zinc-blende GaP [F-43m], S on P's site next to Zn on Ga's site, charge 0, atom: Zn with 3 P at 2.33 Å and 1 S at 2.49 Å, part of the defect by r2SCAN => Zn Bader charge q (ground state) 0.68 e
Cl-decorated O vacancy near the interface of amorphous HfO2 on amorphous InGaZnO4, 5.7 Å into the amorphous HfO2 from interface 1 by r2SCAN (remark: one site in one model; shallow levels aren't counted; the passivant doesn't stay bonded at the defect; includes a wider rearrangement of the stack; its depth differs with its charge) => equilibrium trap charge state with EF at Ev of a-InGaZnO4 3 e, q at EF = E_CBM of amorphous InGaZnO4 1 e